Computed values

When orthorhombic Bi₂CaBaRa₂ [Immm] is calculated with r2SCAN+rVV10, the magnetization M is 0.00 Bohr magnetons per atom.

We ran r2SCAN on tetragonal lithium yttrium tungstate [I-4] and found that its E_f is -2.73 eV per atom.

We ran r2SCAN+rVV10 on LiScMg2Si2 [P-4m2] and found that its average volume per atom is 20.9 Å^3/atom.

When hexagonal AlRe₃Sc₂ [P6₃/mmc] is calculated with r2SCAN, the D_calc is 10.97 g/cm³, the signed distance to the hull of all other phases (positive above) is -5 meV/atom, the energy of cohesion is 6.15 eV per atom and the electronic density of states at the Fermi level N(EF) is 0.62 per eV per atom.

We ran r2SCAN on monoclinic tin monoselenide [P2₁/m] and found that its DOS effective mass of electrons mde is 0.21 m_e, its lightest principal electron mass is 0.13 m_e, its m*e along the heaviest axis is 0.15 m_e, its interband spacing to the next-higher band at the electron band edge is 0.59 eV, its hole density-of-states effective mass is 0.44 m_e and its smallest principal effective mass of holes is 0.07 m_e. When SnSe (orthorhombic, Pnma) is measured, the hole mass is 0.15 m_e (density-of-states).

When MgCrO4 [Cmcm] is calculated with r2SCAN, the D_calc is 3.22 g/cm³, the signed distance to the hull of all other phases (positive above) is -82 meV/atom and the energy of cohesion is 5.04 eV per atom.

We ran PBEsol on tetragonal Ir₂LuB₂ [I4/mmm] and found that its average volume per atom is 12.7 Å^3/atom.

When orthorhombic Si₂SeS₃ [P222₁] is calculated with vdW-DF-cx, the D_calc is 2.87 g/cm³ and the signed distance to the hull of all other phases (positive above) is 9 meV/atom.

We ran r2SCAN on tetragonal IrCaGe₃ [I4mm] and found that its D_calc is 7.67 g/cm³, its signed distance to the hull of all other phases (positive above) is 1 meV/atom, its energy of cohesion is 4.70 eV per atom and its electronic density of states at the Fermi level N(EF) is 0.32 per eV per atom.

We ran a calculation of effective masses (r2SCAN on HSE06's structure, without spin-orbit coupling) on trigonal PbCaTeO₆ [P312] and found that its average hole effective mass is 6.34 m_e, its DOS effective mass of electrons mde is 0.43 m_e, its lightest principal electron mass is 0.39 m_e, its m*e along the heaviest axis is 0.59 m_e, its interband spacing to the next-higher band at the electron band edge is 2.99 eV and its hole density-of-states effective mass is 8.88 m_e.

When tetragonal MgTl₂Br₂Cl₂ [I4/mmm] is calculated with r2SCAN+rVV10, the magnetization M is 0.00 Bohr magnetons per atom.

We ran PBEsol on trigonal Nb₉C₈ [P-31m] and found that its average volume per atom is 11.6 Å^3/atom.

When orthorhombic Sn₂Tc₅ReAs₁₂ [Cmc2₁] is calculated with r2SCAN, of the electrons alone, at long wavelengths, the refractive index (RI) is 4.989 and the optical birefringence is 0.021.

When cubic SnPtMg [F-43m] is calculated with PBEsol, the E_f is -0.67 eV per atom.

When AgHCO3 [P-1] is calculated with r2SCAN+D4, the computed bandgap is 2.19 eV.

We ran DD-RSH-CAM with spin-orbit coupling on trigonal antimony telluroiodide [P3m1] and found that its computed DD-RSH-CAM minimum direct gap minus fundamental gap is 0.02 eV.

When MgBr2 [R-3m] is calculated with r2SCAN+rVV10, the average volume per atom is 26.6 Å^3/atom.

We ran HSE06 on triclinic C₄H₃ON [P-1] and found that its computed bandgap is 3.04 eV.

We ran PBEsol on monoclinic MoO₃·H₂O [P2₁] and found that its magnetization M is 0.00 Bohr magnetons per atom.

We ran r2SCAN+rVV10 on rhombohedral ScKTe₂ [R-3m] (remark: without LO-TO splitting) and found that its highest-frequency Γ mode without LO–TO splitting is 243 cm⁻¹.

We ran r2SCAN, of the electrons alone, at long wavelengths on NaMgCoH6 [F-43m] and found that its refractive index (RI) is 2.009 and its optical birefringence is 0.000.

When tetragonal HfGeTe [P4/nmm] (element: Te) is calculated with PBEsol, harmonic, the PBEsol frequency of the lowest zone-center optical mode (imaginary given as negative) is 79 cm⁻¹, the highest Γ-point phonon frequency without LO-TO splitting (PBEsol) is 211 cm⁻¹, the lowest cell-doubling zone-boundary phonon frequency from PBEsol (imaginary frequencies given as negative) is 48 cm⁻¹, the PBEsol minimum phonon frequency ω_min (negative if imaginary, otherwise set to 0) is 0 cm⁻¹, the maximum lattice vibrational frequency at the PBEsol level is 215 cm⁻¹ and the PBEsol mean phonon frequency ⟨ω⟩ is 140 cm⁻¹.

When monoclinic Li₂SeCl₆ [C2] is calculated with r2SCAN+rVV10, the magnetization M is 0.00 Bohr magnetons per atom.

When monoclinic AlLuB₂O₆ [C2/c] is calculated with PBE0, the computed minimum direct band gap is 8.93 eV and the D_calc is 6.29 g/cm³.

When trigonal Nb₂Sn₃CdBa₆O₁₈ [P-3m1] is calculated with HSE06 with spin-orbit coupling where it matters, averaged at 300 K, the average hole effective mass (HSE06) is 2.68 m_e.

We ran r2SCAN on trigonal magnesium arsenide and found that its high-frequency dielectric constant ε∞ (r2SCAN) is 8.87.

When trigonal Na₂TeCl₆ [P-31m] is calculated with r2SCAN+rVV10, the magnetization M is 0.00 Bohr magnetons per atom.

When orthorhombic In₄IrBa [Pmma] is calculated with PBEsol, quasi-harmonic to first order, the direction-averaged linear CTE at room temperature from PBEsol is 15.3 10⁻⁶/K, the PBEsol mean coefficient of linear thermal expansion (CLTE) between 300 and 1000 K is 15.6 10⁻⁶/K, the mode-averaged Grüneisen parameter at room temperature calculated with the PBEsol functional is 1.60 and the PBEsol thermal pressure coefficient at room temperature is 2.63 MPa/K.

When SrIn3Sn2 [Cmmm] is calculated with r2SCAN, the width of the spectral range with hyperbolic behavior is 0.00 eV, the CIELAB chroma is 2, the L* is 90, the CIE a* is 1, the CIELAB b* is 2 and the lowest principal plasma energy is 4.51 eV.

When trigonal TiZr₂Pb₃O₉ [P3m1] is calculated with strained cells' levels (r2SCAN, without spin-orbit coupling), the hole deformation potential is 1.0 eV.

We ran r2SCAN with independent particles and HSE06's gap, where absorption reaches 1 per μm on monoclinic HZO [P2₁/c] (remark: 0.59 eV above the gap) and found that its photon energy at α = 1 × 10⁴ cm⁻¹ is 5.95 eV.

We ran r2SCAN on orthorhombic CaCs₂SiO₄ [Pmn2₁] and found that its D_calc is 4.32 g/cm³, its signed distance to the hull of all other phases (positive above) is -4 meV/atom and its energy of cohesion is 5.12 eV per atom.